At the DFT (r2SCAN) level, a germanium dangling bond with three germanium neighbors after hydrogen addition, close to the interface of SiO2 with Ge(001) (1.0 Å into the Ge from interface 2) (remark: one site in one model; shallow levels aren't counted; a lower structure may be missing) shows a stable charge across the gap of Ge of 0.00 e.

At the PBEsol on HSE06 geometries level, a vacancy–hafnium defect pair (Vac_{N}–Hf_{Al}) in AlN (charge 0, spin 1, about Cs symmetry, nucleus: Al with 3 N at 1.90 to 1.92 Å, 2.92 Å from the atom with the most spin, mean of 2 alike) (remark: the isotropic part lacks core polarization) shows an isotropic ²⁷Al hyperfine coupling a of 100 MHz and an axial ²⁷Al hyperfine coupling b (A∥ = a + 2b) of 7.97 MHz.

At the ωB97M-V//ωB97X-D3(BJ) level, the gas-phase ligand exchange Rh(acac)(cod) + SiCl4 → Rh(cod)Cl + SiCl3OC(CH3)(CHC(CH3)(O)) (acac: acetylacetonate, cod: 1,5-cyclooctadiene) shows a Eckart tunneling factor at the highest transition state (100 °C) of 1, a Eckart tunneling factor at the highest transition state (200 °C) of 1, a Eckart tunneling factor at the highest transition state (300 °C) of 1 and a Eckart tunneling factor at the highest transition state (400 °C) of 1.

At the HISS level, an O vacancy near the interface of monoclinic ZrO2(001) on amorphous SiO2 (0.8 Å into the monoclinic ZrO2 from interface 2, at a site bonded to 2 Zr) (remark: one site in one model; one charge is only metastable; the same calculation in HSE06 missed its lab check) shows a transition level above valence band of monoclinic ZrO2 (-1/-2) of 6.42 eV.

According to B2GP-PLYP-D3(BJ)//ωB97X-D3(BJ), gas-phase electron-impact dissociative ionization of NbCl5·THF to neutral NbCl5 + THF⁺, with 2 electrons outgoing (thf: tetrahydrofuran) (remark: not checked against measurements) has a thermochemical threshold energy at 0 K of 10.41 eV.

At the PBEsol ΔSCF on r²SCAN geometries level, a molybdenum–aluminum defect pair (Mo_{In}–Al_{In}) in bixbyite In2O3 (charge +3, on the In site with 6 O at 2.18 Å and the In site with 6 O at 2.13 to 2.23 Å, atom: Al with 5 O at 1.85 to 1.97 Å, part of the defect) (remark: such values missed their lab check, which had only other elements) shows a core-level Al 2p binding-energy shift (relative to Al on In's site at charge 0) of 0.96 eV.

According to r²SCAN ΔSCF, an O atom (neighbours Ga at 1.85 Å (which has 4 O), Ga at 1.89 Å (4 O), Zn at 2.13 Å (2 O), Zn at 2.20 Å (5 O); 3.36 Å from the defect) at an O vacancy holding one H (charge -1; as H on metal; the missing O was bonded to 1 Ga and 3 Zn; nearest metals Zn at 1.6 Å, Zn at 2.2 Å, Zn at 2.2 Å, Ga at 2.3 Å and Zn at 3.3 Å) in amorphous gallium-zinc oxide (1:5 Ga:Zn) (remark: not checked against measurements; a learned potential made the glass; it may ionize in a larger cell; metals trap two of the electrons, and in HSE06 such forms are almost never as stable as charge +1; without the cell's charged background, about 0.2 eV higher per unit of positive charge) has a core-level O 1s binding-energy shift (relative to its element's mean in the defect-free film) of -0.06 eV.

According to r²SCAN+rVV10, the reaction Si-Si + CH3OH → Si-OCH3 + H-Si of one molecule with one Si-Si bond in amorphous hydrogenated silicon carbide (a-SiC:H) containing 42 at.% hydrogen (Si40C44H60 model) (at one 2.47 Å bond picked as typical, with the attacked Si bonded to 3 C and 1 Si, and the leaving Si to 3 C and 1 Si at angles of 94°, 119° and 126° to the bond) (remark: not checked against measurements; the glass is a bond-switching model) has an energy of the molecule beside the bond before it reacts (relative to the free gas and the empty glass) of 1.96 eV.

According to r²SCAN ΔSCF on r²SCAN+rVV10 geometries, a C atom (in C12H33HfN4; bonded to 3 H and N; 1.6 Å above the adsorbate-free surface's top heavy atom; one of 2 alike) of reacted Hf(NEtMe)4 (turned into C12H33HfN4 (with H from the slab, on O)) on SiO2(0001) (α-quartz, 9.7 geminal silanols/nm²) (coverage 0.70 per nm²) (remark: not checked against measurements; other products may be lower) has a core-level C 1s binding-energy shift (relative to C bonded to 3 H and N in gaseous Hf(NEtMe)4, a mean over 4 such atoms) of -0.63 eV, an initial-state part of the C 1s shift (relative to C bonded to 3 H and N in gaseous Hf(NEtMe)4, a mean over 4 such atoms) of 0.15 eV and a final-state (screening) part of the C 1s shift (relative to C bonded to 3 H and N in gaseous Hf(NEtMe)4, a mean over 4 such atoms) of -0.78 eV.

According to r²SCAN+rVV10, the reaction Zn-O + H2 → Zn-H + H-O of one molecule with one Zn-O bond in glassy InGaZnO4 (at one 2.05 Å bond picked as typical, with the attacked Zn bonded to 5 O, and the leaving O to 2 In and 2 Zn at angles of 94°, 101° and 118° to the bond) (remark: a learned potential made the glass) has a zero-point correction to the energy of the molecule beside the bond before it reacts (relative to the free gas and the empty glass) of 0.19 eV.

At the G0W0@ωB97X-D3(BJ)//ωB97X-D3(BJ) level, gaseous SiH2(AsH3) (name: (arsine)dihydridosilicon) shows a binding energy of occupied level 1 (counted from the highest, with levels of like energy grouped) of 8.2 eV, a binding energy of occupied level 2 (counted from the highest, with levels of like energy grouped) of 11.2 eV, a binding energy of occupied level 3 (counted from the highest, with levels of like energy grouped) of 11.3 eV, a binding energy of occupied level 4 (counted from the highest, with levels of like energy grouped) of 14.4 eV and a binding energy of occupied level 5 (counted from the highest, with levels of like energy grouped) of 16.5 eV.

At the HISS level, V_O near the HfO2/Ge(001) interface (0.4 Å into the amorphous HfO2 from interface 1, the upper (001) face of Ge against HfO2, at a site bonded to 2 Ge + 1 Hf) (remark: one site in one model; one charge is only metastable; the same calculation in HSE06 missed its lab check) shows a transition level above valence band of Ge (0/-2) of 1.17 eV.

According to rev-vdW-DF2, N2H4* → 2 NH2* on Cp-precovered Rh(211) (1.7 Cp/nm²) (1.78 nm² cell) (remark: this method missed its lab check on clean surfaces' barriers; the search may have missed a lower arrangement of the layer) has an activation barrier from the adsorbed reactant of 0.33 eV and a reverse activation barrier from the separately adsorbed products of 2.58 eV.

According to harmonic transition-state theory on RPBE//rev-vdW-DF2, the dissociative step H2* → 2 H* on the Ru(10-15) slab precovered to 1.8 dmpd nm⁻² (1.69 nm² cell, dmpd: 2,4-dimethylpentadienyl) (remark: an adsorbed state may be short-lived; it may split as it lands) has a log10 of the forward rate constant in s⁻¹ (200 °C) of 13.0, a log10 of the forward rate constant in s⁻¹ (300 °C) of 13.0 and a log10 of the forward rate constant in s⁻¹ (400 °C) of 13.0.

According to HSE06 on r²SCAN geometries, a Ga atom (bonded to 4 O; 3.62 Å from the defect) at an O vacancy holding one H (charge +1; as H on metal; the missing O was bonded to 2 Ga and 1 Zn; nearest metals Ga at 1.6 Å, Zn at 2.4 Å, Ga at 2.4 Å, Ga at 3.1 Å and Ga at 3.1 Å) in amorphous gallium-zinc oxide (2:1 Ga:Zn) (remark: such values missed their lab check; a learned potential made the glass) has a quadrupole coupling C_Q of ⁷¹Ga of -18.6 MHz.

According to transition-state theory on PBEsol with r²SCAN+rVV10's prefactor, an isolated Pt adatom on Al(111) under 3% biaxial compressive strain (remark: not checked against measurements; only a scale, as the barrier is under 3 kT) has a rate per path of hopping in the easiest direction (100 °C) of 1.4e+11 s⁻¹, a rate per path of hopping in the easiest direction (250 °C) of 3.1e+11 s⁻¹ and a rate per path of hopping in the easiest direction (400 °C) of 4.9e+11 s⁻¹.